Calculated properties

* Y6AsBi3Sb2 (C2): TM mean density of states in a window of roughly ±0.4 eV centred on E_F 0.172 states/eV per atom
* orthorhombic V2Rh3 (Immm): DFT (r2SCAN) E_form -0.38 eV per atom